Computed values

When the recoil ejection of Mo from the surface of clean (211)-oriented molybdenum surface (topmost Mo, 8-fold coordinated to Mo atoms of the surface, recoiling along the outward normal with an initial 7.444 eV, lateral cell area 0.97 nm², 0 K, single MD trajectory) is calculated with r2SCAN molecular dynamics, the outward normal displacement of Mo at t = 14.89 fs is 0.56 angstrom, the outward normal displacement of Mo at t = 28.43 fs is 1.00 angstrom, the outward normal displacement of Mo at t = 47.36 fs is 1.53 angstrom, the outward normal displacement of Mo at t = 69.83 fs is 2.06 angstrom, the outward normal displacement of Mo at t = 92.15 fs is 2.51 angstrom and the outward normal displacement of Mo at t = 124.73 fs is 3.04 angstrom. We ran r2SCAN+rVV10 on the removal of one surface atom as H2O(g) on 4.5 HCl/nm² adsorbed on hydroxylated monoclinic ZrO2(-111) with an initial bridging-OH coverage of 4.5 nm⁻² (in-plane supercell area: 1.33 nm2) (remark: not checked against measurements; a rebuilt layer, which a real surface needn't reach; an upper bound) and found that its energy of removal at the most favourable site found, using surface ligands where any are needed is 1.28 eV. We ran LDA + Kubo-Greenwood on PBEsol geometries on hydrogen atoms inserted at random interstitial positions in NiAl (nickel monoaluminide) (Pm-3m, #221) (mean over directions with stationary atoms, 6.1 defects for every 100 sites of the host lattice) (remark: not checked against measurements) and found that its residual (zero-temperature) resistivity is 7.9 μΩ-cm and its residual resistivity per unit defect concentration is 1.3 μΩ cm per % of sites. We ran HSE06 on the point defect V_Zr in zircon-type ZrSiO4 (ground-state structure at each charge state q) (remark: a doubtful state; not checked against measurements) and found that its defect level E(-2/-4) − Ev, hydrostatic strain with ΔV/V₀ = -1.5% is 2.151 eV, its defect level E(-2/-4) − Ev, hydrostatic strain with ΔV/V₀ = +1.5% is 2.013 eV, its thermodynamic transition level ε(-2/-4) relative to the valence band maximum under -2% biaxial strain in the (001) plane is 2.186 eV, its thermodynamic transition level ε(-2/-4) relative to the valence band maximum under +2% biaxial strain in the (001) plane is 2.000 eV, its Fermi level above EV at which the stable charge state changes between -2 and -4, for the lowest-energy defect orientation at -1% strain under uniaxial stress along [100] is 2.133 eV and its Fermi level above EV at which the stable charge state changes between -2 and -4, for the lowest-energy defect orientation at +1% strain under uniaxial stress along [100] is 2.088 eV. When an O atom (in C3H8AlO2; bonded to C and Al; accepting an H bond from O) of the adsorbed product of the step O-AlMe(OiPr)* + H2O → O-Al(OH)(OiPr)* + CH4 (earlier: AlMe2(OiPr) monomer binds at O-H and loses Me as CH4) on hydroxylated α-cristobalite SiO2(101) (single silanols, 4.9 OH/nm²) (areal coverage of 0.61 per square nanometer) is calculated with PBEsol ΔSCF on r2SCAN+rVV10 geometries (remark: not checked against measurements; the product may have lower forms), the O 1s core-electron binding energy shift (ΔCEBE) from O bonded to both C and Al in an isolated (CH3)2AlOCH(CH3)2 molecule is 0.05 eV. When the gas-phase reaction cyclo[C(CH2CH3)(SiH3)CHCHCHCH] → cyclo[CH(CH2CH3)CHCHCHCH] + SiH2 is calculated with CCSD(T)//PBE0-D3(BJ) (remark: not checked against measurements), the enthalpy change for the reaction at 298 K is 240.3 kJ mol⁻¹. When wurtzite GaN with Y on 33.3% of the cation sites (stress-free, one quasi-random Ga32Y16N48 cell) is calculated with PBEsol (remark: not checked against measurements), the kt² is 11.4 %. We ran rev-vdW-DF2 on r2SCAN+rVV10 geometries on lone Rh atom on a free-standing 1H-MoS2 sheet, one layer thick, with Re substituting for one Mo (remark: the same calculation in r2SCAN+rVV10 missed its lab check) and found that its binding energy at the most stable site, relative to the free atom (positive = bound) is 4.50 eV, its energy at the penetration transition state, referenced to the free atom is -0.33 eV, its energy relative to an adatom on the pristine sheet at its deepest site is -1.21 eV and its relative energy of the pass-through transition state (zero: adatom on pristine sheet) is 2.95 eV. When the aqueous conversion of [WO(C4H4O6)(OH)2(H2O)] (distorted octahedral, singlet, ligand bound by 1 alcohol O and 1 carboxyl O, protonated at alcohol O and carboxyl O) to [WO(C4H4O6)(OH)2] (octahedral, singlet, ligand bound by 1 alcohol O and 2 carboxyl O, protonated at alcohol O and carboxyl O) (balanced by liquid water; ligand, in any protonation state: L-tartrate) is calculated with LC-ωPBE-D3(BJ)/SMD//B3LYP-D4 with no outer waters (remark: not checked against measurements), the standard free energy change ΔG° at 25 °C is -0.3 kJ mol⁻¹. When the point defect N_i in GaAs (gallium monoarsenide) (charge 0, spin 1/2, about C2v symmetry, nucleus: Ga with 4 As at 2.43 to 2.45 Å, 5.8 Å from the atom with the most spin, mean of 4 alike) is calculated with HSE06 (remark: the isotropic part lacks core polarization), the smallest-magnitude principal value of the ⁶⁹Ga hyperfine tensor is 18.8 MHz, the gallium-69 hyperfine parameter along the principal axis of second-strongest coupling is 19.0 MHz and the ⁶⁹Ga principal hyperfine coupling constant (largest in magnitude) is 26.5 MHz. We ran r2SCAN+rVV10 on initially bare Si0.5Ge0.5(100), with buckled dimers (p(2×2)), after adsorbing 3.3 F per nm² (in-plane supercell area: 1.23 nm2) (remark: one random arrangement of the alloy; this method missed its lab check on level shifts) and found that its modification-induced vacuum level shift, measured against the potential deep inside the slab is 0.71 eV. We ran r2SCAN+rVV10 on the (10-10) face of wurtzite-phase ZnO, initially adsorbate-free, following hydrogen uptake of 6.0 atoms/nm² (in-plane supercell area: 1.34 nm2) and found that its modification-induced vacuum level shift, measured against the potential deep inside the slab is -0.32 eV.